According to vdW-DF3-opt2, Cd2Hg2SeS3 (space group C2) has an energy of mixing from CdHgSe2 and CdHgS2 in the I-42d structure of 2.700 meV/atom.